Computed values

| Crystal | System | Method | Remark | Result |
|---|---|---|---|---|
| the reaction HCOOH* → HCOO* + H* on Ru(10-15) precovered with 1.2 dmpd per nm² | 1.69 nm² cell, dmpd: 2,4-dimethylpentadienyl | optB88-vdW//rev-vdW-DF2 | the same calculation in rev-vdW-DF2 missed its lab check on clean surfaces' barriers | E_a from the adsorbed reactant 0.40 eV; reverse reaction barrier with respect to separately adsorbed products 1.72 eV |
| loss of H from Rh(acac)(CO)2* to give Rh(CH3C(O)CHC(CH2)O)(CO)2* and H* on Rh(211) precovered by B at 11.2 per nm² | 1.78 nm² cell, acac: acetylacetonate | rev-vdW-DF2 | this method missed its lab check on clean surfaces' barriers; the surface itself rearranges | E_a from the adsorbed reactant 0.50 eV |